When CeP5O14 [Pmna, orthorhombic] is calculated with r2SCAN+U, the site-resolved magnetic moment (Ce) is 0.95 Bohr magnetons.
We ran r2SCAN on IrNi14Mn [Amm2, orthorhombic] and found that its site-resolved magnetic moment (Mn) is 3.45 Bohr magnetons and its site-resolved magnetic moment (Ir) is 0.48 Bohr magnetons.